First-principles data

r²SCAN run on orthorhombic SrBi2NiSe5 [No. 62] finished: net spin moment = 0.00 μB/atom
r2SCAN+rVV10 run on orthorhombic NbNSe [No. 59] finished: heat of formation = -0.98 eV/atom
r2SCAN+rVV10 run on wurtzite beryllium monoxide finished: net spin moment = 0.00 μB/atom
r²SCAN run on monoclinic LaCu2InO5 [No. 11] finished: heat of formation = -1.78 eV/atom
r2SCAN+U run on trigonal MnSi2B2O8 [No. 163] (remark: the magnetic order is undecided) finished: net spin moment = 0.38 μB/atom
r2SCAN+rVV10 run on monoclinic AuSiNS [No. 7] finished: mean atomic volume = 15.7 A^3/atom
r²SCAN run on Al2RhO5 [Pnnm] finished: calculated E_g = 0.16 eV
r²SCAN run on trigonal MnAu5 [No. 164] finished: max. atomic moment = 4.05 Bohr magnetons, saturation magnetic polarisation J_s = 0.00 T, modulus of the electron spin polarization P(E_F) = 0.00 %, energy of the lowest non-ferromagnetic order relative to the ferromagnetic state = -25 meV per magnetic atom
r²SCAN run on Rh2As [Fm-3m], (210) surface finished: vacuum work function = 4.85 eV
r²SCAN run on orthorhombic Mn4Fe3S7 [No. 59] finished: crystallographic density D_x = 3.56 g/cc, formation energy with respect to competing phases = 113 meV/atom, atomisation energy per atom = 4.16 eV/atom
r2SCAN+rVV10 run on PtO(SeO4) [P21/c] finished: mean atomic volume = 12.6 A^3/atom
r²SCAN run on orthorhombic vanadium disilicide (VSi2) [No. 63] finished: net spin moment = 0.00 μB/atom
r²SCAN run on monoclinic CaMgGe2O6(110) surface [No. 15] finished: surface formation energy = 0.93 J m-2
r²SCAN run on orthorhombic Ba2CuSe3 [No. 71] finished: crystallographic density D_x = 5.25 g/cc, formation energy with respect to competing phases = 63 meV/atom, atomisation energy per atom = 4.20 eV/atom, DOS at the Fermi level = 0.12 per eV per atom
r²SCAN run on trigonal LiMgCo3Sn3 [No. 164] finished: net spin moment = 0.00 μB/atom
r2SCAN+rVV10 run on Nb3P4 [R-3m] finished: crystallographic density D_x = 5.77 g/cc, formation energy with respect to competing phases = 127 meV/atom, atomisation energy per atom = 5.79 eV/atom, DOS at the Fermi level = 0.41 per eV per atom